## the gas-phase reaction TiF4(NMe3) → TiF4 + NMe3
PBE0-D3(BJ) results
R(Ti-N_LG) in the reactant, LG = leaving group: 2.322 angstrom
sum of Wiberg-Mayer bond orders to the leaving ligand: 0.27
relaxed stretching force constant of the bond being broken: 78 N/m
net charge on the dissociating ligand in the undissociated reactant from Bader analysis: 0.13 e
vertical bond dissociation energy, electronic energy only: 136 kJ/mol

## gas-phase reaction TiCl(NH2)3 → TiCl(NH2)2 + NH2
PBE0-D3(BJ) results
R(Ti-N_LG) in the reactant, LG = leaving group: 1.872 angstrom
sum of Wiberg-Mayer bond orders to the leaving ligand: 1.12
relaxed stretching force constant of the bond being broken: 346 N/m
net charge on the dissociating ligand in the undissociated reactant from Bader analysis: -0.50 e
vertical bond dissociation energy, electronic energy only: 386 kJ/mol

## gas-phase reaction Ti(NMe2)3(hmds) → Ti(NMe2)3 + hmds, hmds: bis(trimethylsilyl)amido
PBE0-D3(BJ) results
R(Ti-N_LG) in the reactant, LG = leaving group: 1.937 angstrom
sum of Wiberg-Mayer bond orders to the leaving ligand: 0.86
relaxed stretching force constant of the bond being broken: 242 N/m
net charge on the dissociating ligand in the undissociated reactant from Bader analysis: -0.59 e
vertical bond dissociation energy, electronic energy only: 461 kJ/mol

## gas-phase reaction Ti(NCO)(OMe)3 → Ti(OMe)3 + NCO
PBE0-D3(BJ) results
R(Ti-N_LG) in the reactant, LG = leaving group: 1.926 angstrom
sum of Wiberg-Mayer bond orders to the leaving ligand: 0.73
relaxed stretching force constant of the bond being broken: 287 N/m
net charge on the dissociating ligand in the undissociated reactant from Bader analysis: -0.69 e
vertical bond dissociation energy, electronic energy only: 478 kJ/mol

## gas-phase reaction Ti(NMe2)3(OiPr) → Ti(NMe2)2(OiPr) + NMe2
PBE0-D3(BJ) results
R(Ti-N_LG) in the reactant, LG = leaving group: 1.899 angstrom
sum of Wiberg-Mayer bond orders to the leaving ligand: 0.96
relaxed stretching force constant of the bond being broken: 307 N/m
net charge on the dissociating ligand in the undissociated reactant from Bader analysis: -0.52 e
vertical bond dissociation energy, electronic energy only: 352 kJ/mol

## gas-phase reaction Ti(NMe2)2 → Ti(NMe2) + NMe2
PBE0-D3(BJ) results
R(Ti-N_LG) in the reactant, LG = leaving group: 1.898 angstrom
sum of Wiberg-Mayer bond orders to the leaving ligand: 0.97
relaxed stretching force constant of the bond being broken: 289 N/m
net charge on the dissociating ligand in the undissociated reactant from Bader analysis: -0.61 e
vertical bond dissociation energy, electronic energy only: 348 kJ/mol

## the gas-phase reaction Ti(MeCp)(NEtMe)3 → Ti(MeCp)(NEtMe)2 + NEtMe
PBE0-D3(BJ) results
R(Ti-N_LG) in the reactant, LG = leaving group: 1.935 angstrom
sum of Wiberg-Mayer bond orders to the leaving ligand: 0.93
relaxed stretching force constant of the bond being broken: 264 N/m
net charge on the dissociating ligand in the undissociated reactant from Bader analysis: -0.54 e
vertical bond dissociation energy, electronic energy only: 331 kJ/mol